Q: What does r2SCAN+rVV10 give for ordered Hg0.8Cd0.2Se (No. 156)?
A: The calculated band gap with spin-orbit coupling is 0.00 eV.

Task: estimate the DFT-r2SCAN result for ordered Mg2RhSn0.5Si0.5 (No. 187).
Answer: calculated band gap with spin-orbit coupling 0.00 eV

Q: What does DFT-r2SCAN give for scandium gold silicide (Sc2AuSi2) (No. 12)?
A: The calculated band gap with spin-orbit coupling is 0.00 eV.

Q: What does DFT-r2SCAN give for intermetallic MgTi2Pt2 (No. 127)?
A: The calculated band gap with spin-orbit coupling is 0.00 eV.

Task: estimate the DFT-r2SCAN result for lanthanum iridium zinc phosphide (La2Ir3ZnP4) (No. 115).
Answer: calculated band gap with spin-orbit coupling 0.00 eV

Task: estimate the DFT-r2SCAN result for yttrium bismuth phosphide (Y5BiP4) (No. 166).
Answer: calculated band gap with spin-orbit coupling 0.00 eV

Task: estimate the DFT-r2SCAN result for La2RhAu (R-3m).
Answer: calculated band gap with spin-orbit coupling 0.00 eV

Task: estimate the r2SCAN+rVV10 result for copper mercury indium telluride (CuHgInTe3) (No. 8).
Answer: calculated band gap with spin-orbit coupling 0.00 eV